DFT results

| compound | symmetry | case | functional | remark | result |
|---|---|---|---|---|---|
| C8H9F8N4NiP | C2/c | - | HSE06 | - | computed min. direct gap 3.95 eV |
| cubic BiPtSe | P2_13, no. 198 | - | r2SCAN | - | reflectance (λ = 450 nm) 48 %; reflectance (λ = 550 nm) 51 %; reflectance (λ = 633 nm) 49 %; reflectance (λ = 650 nm) 49 % |
| Y2CoC | Immm | - | r²SCAN+rVV10 | - | compression modulus 71 GPa |
| La2CuZrO6 | P21/m | - | r2SCAN | - | shortest Cu–O bond length 1.97 Å; shortest Zr–O bond length 2.08 Å; shortest La–O bond length 2.35 Å |
| Ag2Mg2SeO6 | C2/m | - | r2SCAN | - | average volume of silver atoms by Bader partitioning 21.7 Å³; average volume of magnesium atoms by Bader partitioning 4.6 Å³; average volume of selenium atoms by Bader partitioning 6.4 Å³; average volume of oxygen atoms by Bader partitioning 13.5 Å³ |
| LaNiGe2 | Cmcm | - | r2SCAN | - | atomic volume 19.3 Å³ per atom |
| orthorhombic La4GaSnO | Cmcm, no. 63 | - | r2SCAN | - | L* 75; color coordinate a* 2; yellowness (b*) 0.00; C* (CIELAB color) 2 |
| monoclinic copper silver selenide | C2/m, no. 12 | - | r2SCAN | metallic, and in good metals electrons carry most of the heat | bulk-to-shear modulus ratio 2.13; compressional wave velocity 2.75 km s⁻¹; transverse elastic wave velocity v_t 1.48 km s⁻¹; average speed of sound 1.65 km s⁻¹; Θ_D 181 K; lower limit of lattice thermal conductivity 0.43 W/(m K) |
| monoclinic La2BiRhO6 | P2_1/c, no. 14 | - | r2SCAN | - | effective mass of electrons 0.80 m_e |
| tetragonal La2Cu4AlSn3 | P-4m2, no. 115 | - | r2SCAN | - | density 7.36 g/cc |
| orthorhombic YPdIn4 | Cmcm, no. 63 | - | r2SCAN | - | bulk resistivity times mean free path along the axis where the product is largest 38.4 ×10⁻¹⁶ Ω m² |
| hexagonal YMnC2 | P6_3/mmc, no. 194 | - | r2SCAN | - | zz component of the Y electric-field-gradient tensor in its principal axis system -1.11 ×10²¹ V/m²; electric field gradient asymmetry η at the yttrium nucleus 0.00; zz component of the Mn electric-field-gradient tensor in its principal axis system -1.45 ×10²¹ V/m²; electric field gradient asymmetry η at the manganese nucleus 0.00; abs(C_Q) for Mn 11.6 MHz; highest ν_NQR(Mn) 3.47 MHz |
| NaNbS2 | P63/mmc | - | r2SCAN | - | effective mass of electrons 0.64 m_e |
| TlCaScBr6 | P-31c | - | r²SCAN+rVV10 | - | splitting of the top two valence bands 0.43 eV |
| TiNbAl2 | I-4m2 | - | r2SCAN | - | reflectance (λ = 450 nm) 54 %; reflectance (λ = 550 nm) 52 %; reflectance (λ = 633 nm) 52 %; reflectance (λ = 650 nm) 52 % |
| Ag2CdSnSe4 | Pm | 119Sn Mössbauer spectrum | r²SCAN+rVV10 | - | Sn isomer shift δ (vs. CaSnO3 or SnO2) 1.79 mm/s; Sn Mössbauer ΔE_Q 0.84 mm/s; zz component of the Sn electric-field-gradient tensor in its principal axis system -9.78 ×10²¹ V/m²; electric field gradient asymmetry η at the tin nucleus 0.49 |
| Ag2GeTe2Se | Cmc21 | - | r²SCAN+rVV10 | - | effective mass of electrons along the crystallographic c axis 0.059 m_e; m_e* along a 0.12 m_e; electron effective mass along b 0.13 m_e |
| orthorhombic PaCl3 | Cmcm, no. 63 | - | r²SCAN+rVV10 | - | effective mass of electrons in the layer plane 1.3 m_e; density-of-states mass of conduction electrons 7.4 m_e; conduction band effective density of states N_c at 300 K 5e+20 per cm³; gap to the next-higher conduction band in the same spin channel 0.00 eV; effective mass (holes) 36 m_e; hole mass m_h along the layers 24 m_e |
| Ca2AlTaO6 | P4mm | - | r²SCAN shifted to the HSE06 gap | - | photon energy hν at the 1 per micron onset of direct absorption 4.80 eV; computed excess of the optical onset over the energy gap 0.48 eV; photon energy hν at the 10 per micron onset of direct absorption 5.33 eV; 589 nm absorption coefficient due to k-conserving transitions 0.00 per μm; ideal PCE at 0.5 μm absorber thickness (direct transitions only) 0.0 % |
| monoclinic KCoPO4·H2O | Pc, no. 7 | - | r²SCAN+U | - | compression modulus 53 GPa |
| tetragonal La2Rh4AlSi3 | P-4m2, no. 115 | - | r2SCAN | - | abs(C_Q) for Al 2.63 MHz; highest ν_NQR(Al) 0.789 MHz |
| tetragonal Li6CrBr8 | I4/mmm, no. 139 | - | r²SCAN+U | - | shortest Cr–Br bond length 2.58 Å; shortest Li–Br bond length 2.72 Å |
| orthorhombic bismuth triborate | Pca2_1, no. 29 | - | r2SCAN | - | effective mass of electrons 2.00 m_e |
| Sc2Zn3Al3 | Pmmm | - | r2SCAN | - | second-order elastic constant C44 77.7 GPa; second-order elastic constant C55 80.9 GPa; second-order elastic constant C66 76.5 GPa |
| La2Pd4Ga3Al | P-4m2 | - | r2SCAN | - | σ_abs/V for a small spherical nanoparticle in water at λ = 400–700 nm 29 μm²/μm³; σ_abs/V for a small spherical nanoparticle in water at λ = 700–1350 nm 5.2 μm²/μm³ |
| orthorhombic CsCdAuTe2 | Cmme, no. 67 | - | r²SCAN+rVV10 | - | effective mass of electrons 0.51 m_e |
| LaAg2F6 | C2/m | - | r2SCAN | - | zz component of the Ag electric-field-gradient tensor in its principal axis system 3.84 ×10²¹ V/m²; electric field gradient asymmetry η at the silver nucleus 0.91; zz component of the La electric-field-gradient tensor in its principal axis system -5.64 ×10²¹ V/m²; electric field gradient asymmetry η at the lanthanum nucleus 0.25; abs(C_Q) for La 28.1 MHz; highest ν_NQR(La) 5.99 MHz |
| VRhIrZn | F-43m | - | r2SCAN | - | real part of the dielectric function at 633 nm 12; imaginary part of the dielectric function at 633 nm 33 |
| orthorhombic MnAl6 | Cmcm, no. 63 | - | r2SCAN | - | average volume of manganese atoms by Bader partitioning 28.4 Å³; average volume of aluminum atoms by Bader partitioning 13.0 Å³ |
| monoclinic CuNb(PO4)2 | P2_1/m, no. 11 | - | r2SCAN | - | shortest P–O bond length 1.48 Å; shortest Cu–O bond length 1.90 Å; shortest Nb–O bond length 1.95 Å |
| Tm2Si2O7 | P-1 | - | r²SCAN shifted to the HSE06 gap | - | long-wavelength refractive index 1.76; optical dielectric constant 3.11; n(589 nm) 1.78; static electronic birefringence 0.028; birefringence at a wavelength of 589 nm 0.029; V_d 68 |
| orthorhombic vanadium dioxide | Imm2, no. 44 | - | r²SCAN+U | - | Bader partial charge averaged over V sites 2.19 e; Bader partial charge averaged over O sites -1.09 e |